Calculated properties

2×1-reconstructed Si(100) with both atoms of each dimer terminated by one Cl apiece, reaction B2H6 → B2H5* + H* (opening one of the surface's Si-Si bonds), cell footprint 1.18 nm² | r²SCAN+rVV10 | B-Si distance at the transition state (a bond that the reaction forms) 2.27 Å | H-Si distance at the transition state (a bond that the reaction forms) 2.19 Å | B-H distance at the transition state (a bond that the reaction breaks) 1.36 Å | Si-Si distance at the transition state (a bond that the reaction breaks) 3.04 Å | lower bound on the transition state's imaginary frequency 659 cm-1